α-cristobalite SiO<sub>2</sub>(101) surface with 4.9 single silanol groups per nm², Ge atom (in C10H28GeO2SbSi2; bonded to 2 O and Sb, and to O of the surface) of the adsorbed product of the step O-Ge(OEt)3* + Sb(SiMe3)3 → O-Ge(OEt)2(Sb(SiMe3)2)* + SiMe3(OEt) (earlier: Ge(OEt)4 binds at O-H and loses OEt as EtOH), adsorbed at an areal density of 0.61/nm²; PBEsol ΔSCF on r2SCAN+rVV10 geometries (remark: its lab check passed, but had no case like this; a 3p hole stands in for the 3d one; the product may have lower forms; less sure, as electrons probably drifted into a level that the hole pulls down); core-level Ge 3d5/2 binding energy (from the vacuum level of the adsorbate-free surface, calibrated to one measured line) 36.89 eV
bare Ge(100), with buckled dimers (p(2×2)), surface Ge atom (bonded to 3 Ge, and to I of the adsorbate; 0.6 Å below the adsorbate-free surface's top heavy atom; one of 3 alike) beside intact adsorbed HfI4, coverage 0.78 per nm²; r2SCAN ΔSCF on r2SCAN+rVV10 geometries (remark: its lab check passed, but had no case like this; a 3p hole stands in for the 3d one); core-level Ge 3d5/2 binding energy (from the vacuum level of the adsorbate-free surface, calibrated to one measured line) 34.04 eV; core-level Ge 3d5/2 binding-energy shift (relative to the substrate's own line) 0.25 eV; initial-state part of the Ge 3d5/2 shift (relative to the substrate's own line) 0.33 eV; final-state (screening) part of the Ge 3d5/2 shift (relative to the substrate's own line) -0.08 eV
Si(100)-(2×1), with one OH and one H on each dimer, and every OH on the same side of the row, Ge atom (in Cl3Ge; bonded to 3 Cl, and to Si of the surface) of reacted GeCl4 (split into Cl3Ge (on Si) and Cl (on Si)), coverage 0.85 per nm²; r2SCAN ΔSCF on r2SCAN+rVV10 geometries (remark: its lab check passed, but had no case like this; the surface is metastable, as it has a lower form; includes a rearrangement of the slab; a 3p hole stands in for the 3d one; other products may be lower); core-level Ge 3d5/2 binding energy (from the vacuum level of the adsorbate-free surface, calibrated to one measured line) 36.01 eV